DFT results

aqueous cleavage of the Si-O bond of Si(OH)-O at a corner of the cube Si8O12, whose other corners bear H (a cluster model of SiO2) by HF with H3O⁺, with 3 extra water molecules treated explicitly, 1 mol L⁻¹ preassembled etchant, via an associative pathway / r2SCAN-D4/SMD//B3LYP-D4 (remark: this method missed its lab check; the change with temperature is unreliable) / base-10 logarithm of the per-bond Eyring rate in s⁻¹ at 80 °C and a pre-associated etchant concentration of 1 mol L⁻¹ 0.4
aqueous-phase scission of the Si-N linkage of the cluster Si(NH₂)(OH)₂-N(SiH₃)₂ (model for Si3N4) by HO₂⁻, keeping the anion's O-O bond unbroken, associative pathway, 3 additional explicit waters, etchant concentration 1 mol/L / LC-ωPBE-D3(BJ)/SMD//B3LYP-D4 (remark: this method missed its lab check; the change with temperature is unreliable; ωB97M-V's Si-N barriers are far below those from measured etch rates) / log10 of the Eyring rate constant per bond (s⁻¹) at 80 °C and 1 M etchant 4.2
Si(OH)₃-Si(SiH₃)(GeH₃)₂ SiGe cluster model with its Si-Si bond oxidized by peroxyacetic acid in aqueous solution, 3 more waters included explicitly, 1 mol dm⁻³ etchant, oxidation proceeds stepwise / r2SCAN-D4/SMD//B3LYP-D4 (remark: this method missed its lab check; the change with temperature is unreliable) / log10 of the Eyring rate constant per bond (s⁻¹) at 80 °C and 1 M etchant 1.4
scission of the Si-N bond of Si(OH)₃-NHSiF₃ (a Si3N4 model cluster) by OH⁻ in aqueous solution, associative pathway, 3 additional explicit waters, etchant concentration 1 mol/L / ωB97M-V/C-PCM//B3LYP-D4 (remark: this method missed its lab check; the change with temperature is unreliable; ωB97M-V's Si-N barriers are far below those from measured etch rates) / log10 of the Eyring rate constant per bond (s⁻¹) at 80 °C and 1 M etchant 4.0
the aqueous cleavage of the Sn-O bond of Sn(OH)2F-OSn(OH)3 (a cluster model of SnO2) by H3PO4, 3 further explicit waters, etchant at 1 mol/L, a path on which the metal first binds the new group / r2SCAN-D4/SMD//B3LYP-D4 (remark: this method missed its lab check; the change with temperature is unreliable; rough, as its top isn't a saddle; the metal has fewer neighbors than in many solids, so may react far more easily than its film; the metal may hold too few waters; ωB97M-V's barriers on metals are below measured ones; forms with a further bridge, which can be much lower, were left out) / log10 of the Eyring rate constant per bond (s⁻¹) at 80 °C and 1 M etchant 3.8 / log10 of the Eyring rate constant per bond (s⁻¹) at 160 °C and 1 M etchant 5.5
the aqueous cleavage of the Ge-Ge bond of Ge(GeH3)(OH)F-GeH3 (a cluster model of germanium) by F⁻, 3 further explicit waters, etchant at 1 mol/L, associative path / LC-ωPBE-D3(BJ)/SMD//B3LYP-D4 (remark: this method missed its lab check; the change with temperature is unreliable; ωB97M-V's barriers for Ge and SiGe are far above those from measured etch rates) / log10 of the Eyring rate constant per bond (s⁻¹) at 80 °C and 1 M etchant -10.8
SiH(SiH₃)F-H + H₂O₂ reaction (aqueous Si-H oxidation, cluster model of Si), 3 more waters included explicitly, 1 mol dm⁻³ etchant, oxidation proceeds stepwise / r2SCAN-D4/SMD//B3LYP-D4 (remark: this method missed its lab check; the change with temperature is unreliable) / log10 of the Eyring rate constant per bond (s⁻¹) at 80 °C and 1 M etchant 3.7
the aqueous cleavage of the Si-O bond of Si(OH)2F-OSi(OH)3 (a cluster model of SiO2) by acid hydrolysis with H3O⁺, 2 further explicit waters, etchant at 1 mol/L, associative path / ωB97M-V/C-PCM//B3LYP-D4 (remark: this method missed its lab check; the change with temperature is unreliable; probably too high, as the hydronium must stay beside the bond) / log10 of the Eyring rate constant per bond (s⁻¹) at 80 °C and 1 M etchant -1.9 / log10 of the Eyring rate constant per bond (s⁻¹) at 160 °C and 1 M etchant -1.1
Si(SiH₃)₃-H + H₂O₂ reaction (aqueous Si-H oxidation, cluster model of Si), 2 more waters included explicitly, 1 mol dm⁻³ etchant, oxidation proceeds stepwise / ωB97M-V/C-PCM//B3LYP-D4 (remark: this method missed its lab check; the change with temperature is unreliable) / log10 of the Eyring rate constant per bond (s⁻¹) at 80 °C and 1 M etchant -9.9
reaction of HF with Si(OH)₃–OSi(OH)₃ (model compound for SiO₂) that cleaves the Si–O linkage in aqueous solution, associative pathway, 2 additional explicit waters, etchant concentration 1 mol/L / r2SCAN-D4/SMD//B3LYP-D4 (remark: this method missed its lab check; the change with temperature is unreliable) / log10 of the Eyring rate constant per bond (s⁻¹) at 80 °C and 1 M etchant 4.2
the aqueous oxidation of the Si-Si bond of Si(OH)3-Si(GeH3)3 (a cluster model of SiGe) by HO2⁻, 3 further explicit waters, etchant at 1 mol/L, multistep oxidation / PBE0-D3(BJ)/SMD//B3LYP-D4 (remark: this method missed its lab check; the change with temperature is unreliable) / log10 of the Eyring rate constant per bond (s⁻¹) at 80 °C and 1 M etchant 5.7
the aqueous cleavage of the Ga-O bond of GaCl2(H2O)-OGa(OH)2(H2O) (a cluster model of Ga2O3) by acid hydrolysis with H3O⁺, 3 further explicit waters, etchant at 1 mol/L, hydrolysis / LC-ωPBE-D3(BJ)/SMD//B3LYP-D4 (remark: this method missed its lab check; the change with temperature is unreliable; the metal has fewer neighbors than in many solids, so may react far more easily than its film; the metal may hold too few waters; ωB97M-V's barriers on metals are below measured ones; forms with a further bridge, which can be much lower, were left out) / log10 of the Eyring rate constant per bond (s⁻¹) at 80 °C and 1 M etchant 8.0 / log10 of the Eyring rate constant per bond (s⁻¹) at 160 °C and 1 M etchant 6.8